Computed values

Compound & Symmetry & System & Theory & Remark & Result & experiment \\
\hline
In2AlGaPAs3 & Cm, no. 8 & - & HSE06 & - & theoretical electronic band gap 1.29 eV & - \\
ScB3As4 & P-4m2, no. 115 & - & HSE06 & - & ΔE_f -0.12 eV/atom & - \\
R-Nb2O5 & - & -1% uniaxial strain along [001] & PBEsol & - & theoretical electronic band gap 2.08 eV & Nb2O5 (phase not stated): band gap = 3.4 eV (n-type) \\
Ba2SrLa3Ca6 & I4mm, no. 107 & - & CHGNet 0.3.0 (machine-learned potential) & - & mean atomic volume 45.2 Å³ per atom & - \\
ZrCo3B & Pm-3m, no. 221 & - & RPA@r2SCAN & - & ΔE_f -0.31 eV/atom & - \\
Li2Cd2PAs & R3m, no. 160 & - & SevenNet-l3i5 (machine-learned potential) & without LO-TO splitting & highest phonon wavenumber at q = 0 (without LO–TO splitting) 271 cm⁻¹ & - \\
Ag3SbO4 & P-43n & +1% uniaxial strain along [110] & HSE12 & doubtful & theoretical electronic band gap 1.19 eV & - \\
Hf2ZrIr6Pt3 & C2/m & -0.75% biaxial strain in the (001) plane & MS-B86bl & - & theoretical electronic band gap 0.00 eV & - \\